DFT results

crystal, symmetry, system, functional, remark, result
3C-CSi, "F-43m, No. 216", "P interstitial defect, charge +1, no free-carrier scattering, 1e20 defects/cm³", HSE06 (partly with r²SCAN force constants) + T-matrix and Boltzmann transport, "the same calculation in r2SCAN missed its lab check on dopants that give free carriers; the defect's scattering is probably a little low; may not be converged in the phonon mesh; from a small supercell, whose images affect the defect strongly", lattice thermal conductivity at 300 K with a boundary scattering length of 20 nm 26.5 W m⁻¹ K⁻¹; lattice thermal conductivity at 300 K with a boundary scattering length of 100 nm 51.4 W m⁻¹ K⁻¹; lattice thermal conductivity at 300 K with a boundary scattering length of 1000 nm 82.2 W m⁻¹ K⁻¹
wurtzite AlN, -, "Ru substituting for Al, charge -2, 3 unpaired electrons, no free-carrier scattering, averaged over directions", HSE06 (partly with r²SCAN force constants) + T-matrix and Boltzmann transport, the same calculation in r2SCAN missed its lab check on dopants that give free carriers; the defect's scattering is probably a little low; leaves out scattering by the defect's spin or reorientation, "lattice thermal conductivity (LTC) with 1 × 10^17 defects/cm^3 at T = 300 K 337 W m⁻¹ K⁻¹; phonon thermal conductivity at 300 K and a defect density of 1 × 10¹⁸ cm⁻³ 321 W m⁻¹ K⁻¹; phonon thermal conductivity at 300 K and a defect density of 1 × 10¹⁹ cm⁻³ 251 W m⁻¹ K⁻¹; phonon thermal conductivity at 300 K and a defect density of 1 × 10²⁰ cm⁻³ 110 W m⁻¹ K⁻¹; kL (300 K, defect conc. 1e21 cm⁻³) 31.8 W m⁻¹ K⁻¹"